DFT results

Task: estimate the r²SCAN result for NbV6Mo5 (Cmmm).
Answer: interband ε2 (0.5 eV) 68, interband ε2 (0.75 eV) 36, interband ε2 (1 eV) 29, interband ε2 (1.25 eV) 26, interband ε2 (1.5 eV) 28 and interband ε2 (2 eV) 28

Task: estimate the r²SCAN result for LaNi3 (R-3m, #166).
Answer: interband ε2 (3 eV) 16 and interband ε2 (5 eV) 8.7

Task: estimate the r²SCAN result for Ni2Cu3Ga (Cmcm, #63).
Answer: interband ε2 (3 eV) 10 and interband ε2 (5 eV) 8.4

Q: What does r²SCAN give for SrAl3 (P63/mmc)?
A: The interband ε2 (0.5 eV) is 102, the interband ε2 (0.75 eV) is 87, the interband ε2 (1 eV) is 56, the interband ε2 (1.25 eV) is 40, the interband ε2 (1.5 eV) is 28 and the interband ε2 (2 eV) is 22.

Task: estimate the r2SCAN+rVV10 result for YRhBi2 (P4/nmm, #129).
Answer: interband ε2 (3 eV) 10 and interband ε2 (5 eV) 7.5

Task: estimate the r²SCAN result for NbMnSi (P-62m, #189).
Answer: interband ε2 (0.5 eV) 70, interband ε2 (0.75 eV) 42, interband ε2 (1 eV) 41, interband ε2 (1.25 eV) 33, interband ε2 (1.5 eV) 24 and interband ε2 (2 eV) 22

Task: estimate the r²SCAN result for SrLa2B18 (P4/mmm, #123).
Answer: interband ε2 (3 eV) 5.4 and interband ε2 (5 eV) 8.7

Task: estimate the r²SCAN result for Co3Al2Si (P4/mmm).
Answer: interband ε2 (0.5 eV) 33, interband ε2 (0.75 eV) 17, interband ε2 (1 eV) 9.9, interband ε2 (1.25 eV) 11, interband ε2 (1.5 eV) 11 and interband ε2 (2 eV) 11

Q: What does r²SCAN give for BaCaLa2Ir (P4/mmm, #123)?
A: The interband ε2 (3 eV) is 8.5 and the interband ε2 (5 eV) is 4.0.

Task: estimate the r2SCAN+rVV10 result for Fr2CuO2 (I4/mmm).
Answer: interband ε2 (3 eV) 0.01 and interband ε2 (5 eV) 2.8

Q: What does r²SCAN give for Mg5Zn4 (P63/mcm)?
A: The interband ε2 (3 eV) is 5.1 and the interband ε2 (5 eV) is 1.1.

Task: estimate the r²SCAN result for LaCu7Zn5 (Imm2, #44).
Answer: interband ε2 (0.5 eV) 114, interband ε2 (0.75 eV) 87, interband ε2 (1 eV) 54, interband ε2 (1.25 eV) 32, interband ε2 (1.5 eV) 22 and interband ε2 (2 eV) 13